PBE run on NaAgS [Pnma], at 8 GPa finished: cell volume per atom = 17.3 Å³/atom